Calculated properties

Q: What does HSE06-D3(BJ) on r2SCAN+rVV10 geometries give for one molecule of CO₂ on a suspended monolayer h-BN membrane lacking one nitrogen atom and the three atoms bonded to it (all 6 pore-rim atoms replaced by oxygen) (TS geometry for crossing the membrane)?
A: The calculated gap between the filled and empty levels at Γ (in a periodic sheet of 68 atoms) is 5.88 eV.